{"formula": "boron monoarsenide (BAs)", "sg": "F-43m, #216", "case": "30° Shockley partial dislocation, Burgers vector 1/6⟨112⟩, line along ⟨110⟩, glide plane (111), core structure: glide set, with its core atoms paired along the line, dipole array with cores 16 Å apart", "xc": "r²SCAN", "remark": "not checked against measurements", "E_core (rc = b, mean of As and B cores) [eV/Å]": 0.200, "total energy per unit length of dislocation line, E_core + Eel + ESF, As/B core average [eV/Å]": 0.681, "coefficient of ln(R/rc) in the elastic energy per unit length [eV/Å]": 0.262, "ΔV/L, averaged over the As and B cores [Å³/Å]": 1.6}
{"formula": "aluminium phosphide (AlP)", "sg": "F-43m, #216", "case": "full 60° dislocation, Burgers vector 1/2⟨110⟩, line along ⟨110⟩, glide plane (111), core structure: glide set, with a 5/7 ring and a single period, dipole array with cores 19 Å apart", "xc": "r²SCAN", "remark": "not checked against measurements; depends a little on where the elastic correction puts the line", "E_core (rc = b, mean of Al and P cores) [eV/Å]": 0.463}
{"formula": "elemental silicon (Si)", "sg": "Fd-3m, #227", "case": "30° Shockley partial dislocation, Burgers vector 1/6⟨112⟩, line along ⟨110⟩, glide plane (111), core structure: glide set, with its core atoms paired along the line, dipole array with cores 18 Å apart", "xc": "r²SCAN", "remark": "not checked against measurements; depends a little on where the elastic correction puts the line", "core energy for a core radius of one Burgers vector [eV/Å]": 0.091}